Simulation summary

Within r2SCAN meta-GGA, MnRh₂Ga in Fm3̄m is found to have a total magnetic moment per atom of 1.09 μB/atom.